DFT results

We ran DFT (LDA) on ordered Hg0.6Zn0.4Te [R3m] (remark: doubtful: it includes the strain energy of another functional's geometry) and found that its energy of formation is -0.20 eV per atom. We ran SOGGA on Bi3ScSe6 [P2_1/m] (remark: doubtful: it includes the strain energy of another functional's geometry) and found that its energy of formation is -0.63 eV per atom. When an atomically thin sheet of AgGa2S5Sb [P3m1] (1 ML) is calculated with PET-OMat-S+D3(BJ) (machine-learned potential), the energy of formation is -0.44 eV per atom. We ran DFT (r2SCAN) on Br6PtRa [R-3m] and found that its energy of formation is -1.28 eV per atom. We ran r2SCAN+rVV10 on Zr8N2O [C2/m] and found that its energy of formation is -1.35 eV per atom. We ran MACE-MPA-0 (machine-learned potential) on Ir2NiSi3Ti3 [P-62m] and found that its energy of formation is -0.84 eV per atom. When HfO6Pb2Ru [I4/m] is calculated with DFT (r2SCAN), the energy of formation is -1.94 eV per atom. When RbCdBiBrCl5 [P1] is calculated with DFT (PBEsol), the energy of formation is -1.30 eV per atom. When ordered MgS0.6Te0.2Se0.2 [Imm2] is calculated with DFT (PBEsol), the energy of formation is -1.27 eV per atom. When Al2As2Ga3InSb4 [C2] is calculated with hybrid DFT (HSE06), the energy of formation is 0.03 eV per atom. When W2MoCrC3N [P1] is calculated with DFT (r2SCAN) (remark: doubtful: the cells may be in different spin or electronic states, so their differences needn't come from the stated change), the energy of formation is -0.12 eV per atom. We ran DFT (r2SCAN) on GeTe2Y3 [P-3m1] and found that its energy of formation is -1.49 eV per atom. We ran hybrid DFT (HSE06) on PdRhSc2 [P4/mmm] (remark: doubtful: it includes the strain energy of another functional's geometry) and found that its energy of formation is -1.15 eV per atom. We ran rMS-RPBEl on Ag2Ba2S2Se [C2/m] (remark: doubtful: it includes the strain energy of another functional's geometry) and found that its energy of formation is -1.19 eV per atom. When BiLa6Se5 [C2/m] is calculated with DFT (LDA) (remark: doubtful: it includes the strain energy of another functional's geometry), the energy of formation is -1.85 eV per atom. We ran DFT (r2SCAN) on Mg4NiO5 [C2/m] and found that its energy of formation is -2.61 eV per atom.